First-principles data

We ran HSE06 on Mg<sub>2</sub>STe in #122 and found that its calculated band gap E<sub>g</sub> is 3.4 eV.
When BaSnZn(11-20) surface in #194 (7.0 Å film) is calculated with r²SCAN+SOC, the calculated band gap E<sub>g</sub> is 0.0 eV.
When F<sub>18</sub>Li<sub>6</sub>Si<sub>2</sub>Sn in #143 is calculated with optB88-vdW, the calculated band gap E<sub>g</sub> is 6.3 eV.
When BiP<sub>5</sub>Y<sub>6</sub> in #12 is calculated with vdW-DF3-opt2, the calculated band gap E<sub>g</sub> is 0.0 eV.
We ran HSE06 on Nb<sub>8</sub>Ru(101) surface in #139 (6.1 Å film) and found that its calculated band gap E<sub>g</sub> is 0.0 eV.
When C14 Ru<sub>2</sub>Y(10-10) surface (9.0 Å film) is calculated with r²SCAN+SOC, the calculated band gap E<sub>g</sub> is 0.0 eV. As measured, bulk Ru2Y (C14, P63/mmc) has a band gap of 0 eV (a metal, no gap).
When an isolated sheet of S<sub>3</sub>SeZr<sub>2</sub> in #31 (2 layers) is calculated with rVV10, the calculated band gap E<sub>g</sub> is 0.8 eV.
We ran rVV10 on Sb<sub>2</sub>Sc<sub>2</sub>Se<sub>3</sub>Te<sub>3</sub> in #8 and found that its calculated band gap E<sub>g</sub> is 0.6 eV.
We ran v2-sregTM on Sn<sub>5</sub>Te<sub>6</sub> in #12 and found that its calculated band gap E<sub>g</sub> is 0.0 eV.
When MoS<sub>4</sub>Te<sub>2</sub>W<sub>2</sub> in #8 is calculated with HSE06+D3, the calculated band gap E<sub>g</sub> is 1.3 eV.
When As<sub>2</sub>HgK<sub>2</sub>Na<sub>2</sub>(11-20) surface in #166 (10.6 Å film) is calculated with HSE03, the calculated band gap E<sub>g</sub> is 1.0 eV.
We ran r2SCAN on a (10-10) film of BaCa3Pd (about 14 Å thick (on the ordered crystal's own axes), with Sr for the outermost Ba) and found that its calculated band gap E<sub>g</sub> is 0.0 eV.